Computed values

formula & space group & functional & density of electronic states at ε$_F$ [per eV per atom] \\
\hline
Sn$_2$NiSc & No. 63 & r2SCAN & 0.42 \\
Au$_2$RhBa$_5$O & No. 36 & r2SCAN & 0.55 \\